Computed values

r²SCAN+rVV10 gives the 237Np Mössbauer spectrum of K2MgNp2S6 (space group C2/m, #12) an isomer shift against NpAl2 (Np) of -5 mm/s.

DFT-r2SCAN gives the 237Np Mössbauer spectrum of Sr2NpHfS6 (space group P2_1/c, #14) an isomer shift against NpAl2 (Np) of -4 mm/s.

r²SCAN+rVV10 gives the 237Np Mössbauer spectrum of Np2AuSb4 (space group P-4m2, #115) an isomer shift against NpAl2 (Np) of 22 mm/s.

DFT-r2SCAN gives the 237Np Mössbauer spectrum of C15 NpFe2 an isomer shift against NpAl2 (Np) of -25 mm/s and a quadrupole coupling (Np) of 0.00 mm/s.